{"compound": "tetragonal MgSc2Pd3", "space_group": "P4/mmm, #123", "system": "under an applied pressure of 2.5 GPa", "method": "DFT (r2SCAN)", "remark": "doubtful", "electronic DOS in a window of about ±0.2 eV centered on the Fermi energy [states/eV per atom]": 0.451}